Calculated properties

transition-state theory on HSE06-D3(BJ)//r2SCAN+rVV10 gives the reaction O-H* + HfI4 → O-HfI3* + HI at a full inhibitor layer of butylphosphonic acid (bound by BuPO3H2 + OH* → PC4H10O3* + H2O; 3.4 per nm²), less one molecule per cell, on amorphous SiO2 with 4.1 OH per nm² (1.45 nm² cell, gas at 10 Pa) (remark: not checked against measurements; an unconfirmed saddle; one patch of a glass that a learned potential made; the slab has a lower form; with estimated vibrations) a log10 of the rate constant from the adsorbed state in s⁻¹ at 250 °C of -0.6.